Task: estimate the hybrid DFT (HSE06) result for a V_{O}^0 center (site 1 of 3) in Sc5CO5 [C2/m] (supercell of 33 atoms).
Answer: density of states within about 0.4 eV of the Fermi level 0.172 states/eV per atom

Task: estimate the hybrid DFT (HSE06) result for a Cl_{N} center in AgBC4N4 [P-43m] (substituted fraction x = 1/16).
Answer: computed widest gap near the Fermi level 2.504 eV and computed gap between filled and empty levels 2.504 eV

Task: estimate the hybrid DFT (HSE06) result for indium sulfide (InS) [Pnnm].
Answer: computed widest gap near the Fermi level 2.183 eV and computed gap between filled and empty levels 2.183 eV
Experimentally, it has a band gap of 2.07 eV (β, orthorhombic, indirect).

Q: What does DFT-PBEsol give for a Li_{Mg} center (13-fold site) in Mg-Sc-Cu compound Mg3Sc4Cu [P4/mmm] (substituted fraction x = 1/12)?
A: The density of states within about 0.4 eV of the Fermi level is 1.099 states/eV per atom.

Task: estimate the hybrid DFT (HSE06) result for Sn2Al2GaRhSc3 [Amm2].
Answer: density of states within about 0.2 eV of the Fermi level 0.249 states/eV per atom

Task: estimate the DFT (LDA) result for a (110)-oriented surface of manganese cobalt cadmium silicide (MnCoCdSi) [P4mm] (7.8 Å slab).
Answer: density of states within about 0.2 eV of the Fermi level 0.761 states/eV per atom, spin polarisation near the Fermi level -17.91 % and largest spin moment on one atom 2.846 μB

Q: What does HSE06+D3(BJ) give for a Cl_{S} center (site 1 of 5) in Sn3Zr2S5Se5 [P1] (substituted fraction x = 1/10) (remark: doubtful: it includes the strain energy of another functional's geometry)?
A: The substitution energy is -0.7 eV.

Task: estimate the DFT-PBEsol result for a (11-20)-oriented surface of Pd-Cu-In compound Pd2CuIn [P3m1] (7.3 Å slab).
Answer: work function 4.4 eV

Task: estimate the DFT (r2SCAN) result for a (110)-oriented surface of Au-Cu compound Au5Cu3 [P4/mmm] (6.0 Å slab).
Answer: mean distance to the nearest neighbour 2.645 Å, distance between the film's outermost nuclei 4.080 Å and shortest distance between two atoms 2.618 Å

Task: estimate the PET-OMat-S (machine-learned potential) result for a Cu_{Fe}^0 center in Ti-Fe-Cu-Al compound TiFeCuAl [F-43m] (32-atom supercell, referenced to the pure elements).
Answer: formation energy -0.2 eV

Q: What does rVV10 give for ZrSeTe [P21/m]?
A: The density of states within about 0.4 eV of the Fermi level is 0.252 states/eV per atom.

Q: What does AM05 give for the Hf-Ti-Zn compound HfTi3Zn8 [P3m1]?
A: The density of states within about 0.4 eV of the Fermi level is 0.847 states/eV per atom, the spin polarisation near the Fermi level is -4.73 % and the largest spin moment on one atom is 0.932 μB.